Simulation summary

formula & space group & theory & result \\
\hline
C$_{5}$H$_{11}$Cl$_{2}$O$_{3}$V & P$\bar{1}$ & r2SCAN+rVV10 & mean Bader atomic volume of vanadium 7.4 Å³; mean Bader atomic volume of hydrogen 6.6 Å³; mean Bader atomic volume of carbon 8.1 Å³; mean Bader atomic volume of oxygen 13.9 Å³; mean Bader atomic volume of chlorine 29.7 Å³ \\
Cu$_{4}$RbS$_{3}$ & P4/mmm & r2SCAN & bulk elastic modulus 51 GPa \\
CuLuSrSe$_{2}$S & Cmcm & r2SCAN & main component V$_{zz}$ of the EFG tensor at Sr 1.26 ×10²¹ V/m²; EFG asymmetry parameter η at the Sr site 0.58; absolute value of the nuclear quadrupole coupling constant of strontium 9.27 MHz; highest ν$_{NQR}$(Sr) 1.50 MHz; main component V$_{zz}$ of the EFG tensor at Lu 1.48 ×10²¹ V/m²; EFG asymmetry parameter η at the Lu site 0.72 \\
Sb$_{3}$TeCl$_{7}$ & Cm & r2SCAN+rVV10 & average Sb Bader charge 1.43 e; average Te Bader charge -0.26 e; average Cl Bader charge -0.57 e \\